| Formula | Case | Method | Remark | Hirshfeld spin moment of In [Bohr magnetons] | Total magnetic moment [Bohr magnetons] |
|---|---|---|---|---|---|
| single In atom on freestanding graphene containing a 21.8° tilt grain boundary composed of 5-7 rings | at its adsorption site | r2SCAN+rVV10 | the spin state depends on the k-mesh | 0.01 | 0.49 |
| one In atom on free-standing monolayer 1T-HfS2 with one S vacancy in the upper face | at the transition state for passing through | r2SCAN+rVV10 | the spin state depends on the k-mesh | 0.02 | 1 |